DFT results

SiH3SiH2SiH2 at Ni-terminated Ni2Si(100) (δ phase, b < a < c axis convention) precovered by 2.9 PF3 per nm², 1.05 nm² cell
functional: rev-vdW-DF2
remark: the layer rearranges into a higher form than its reference, and a lower one may exist; an adsorbate has partly split
shortest interfacial Si–Ni bond, adsorbate Si to surface Ni: 2.24 angstrom
shortest bond from adsorbate Si to surface Si: 2.78 angstrom
shortest interfacial H–Ni bond, adsorbate H to surface Ni: 1.58 angstrom
largest Si-H bond length inside the adsorbate: 1.69 angstrom
longest intra-adsorbate Si-Si bond length: 2.82 angstrom

adsorbed SiH4 on Si-terminated NiSi2(111) carrying 13.0 pre-adsorbed Ni per nm², 1.15 nm² cell
functional: rev-vdW-DF2
shortest interfacial Si–Ni bond, adsorbate Si to surface Ni: 2.36 angstrom
shortest bond from adsorbate Si to surface Si: 2.85 angstrom
shortest interfacial H–Ni bond, adsorbate H to surface Ni: 1.52 angstrom
largest Si-H bond length inside the adsorbate: 1.82 angstrom